TASK predicts that N vacancy close to the GaN(1-100)/Si3N4 interface (within a-Si3N4, 5.2 Å beyond interface 2, first shell of 3 Si) (remark: one site in one model; its rebonding leaves an atom further out short of a bond; the same calculation in HSE06 missed its lab check) has an effective correlation energy U (negative for negative-U behavior), charge state +2 of -0.55 eV and an effective correlation energy U (negative for negative-U behavior), charge state +1 of 1.87 eV.
DD-PBE0 gives V_OH defect (one H inside an O vacancy) in a-In-W-Zn-O with In:W:Zn = 3:1:2 (remark: a learned potential made the glass; not checked against measurements) a σ(ΔE) over sites per H for vacancy filling from H2(g), q_empty = 0, q_filled = +1, EF = E_CBM of 0.30 eV and a σ(ΔE) over sites per H for vacancy filling from H2(g), q_empty = +2, q_filled = +1, EF = E_CBM of 0.56 eV.
TASK on r2SCAN geometries predicts that 4H-SiC (P63mc) with Bi on 0.781% of the C sites (3.8×10²⁰ cm⁻³) (periodic array of neutral dopants, site beside 4 Si (hexagonal), at the undoped r2SCAN lattice, site symmetry 3m, no spin-orbit coupling) (remark: not checked against measurements; another form is close in energy, and other methods may prefer it; its carriers are neither clearly free nor bound) has a calculated ε̄_p(maj) − EV of the in-gap Bi p level, majority spin of 0.37 eV, a calculated bottom of the Bi p in-gap level in the majority-spin channel, referenced to the valence band maximum of 0.12 eV, a calculated majority-spin Bi p gap-level top, E − E_VBM of 0.65 eV, an occupation of the in-gap majority-spin Bi p state of 100 % and an on-site Bi contribution to the majority-channel Bi p state in the forbidden gap of 28 %.
r2SCAN+rVV10 on rev-vdW-DF2 geometries gives an ordered monolayer of the carboxylic acid C8H8O2 (R-COOH → RCOO* + ½ H2, R = benzyl) on clean platinum (111) surface (coverage 3.75 molecules nm⁻², 1 per surface cell) (remark: this kind of calculation missed its lab check; such changes were mostly too negative) a work function shift relative to the uncoated surface of -1.68 eV.